At the r²SCAN level, LuWO₄Cl (space group P-1, triclinic) shows an energy of formation of -2.80 eV/atom.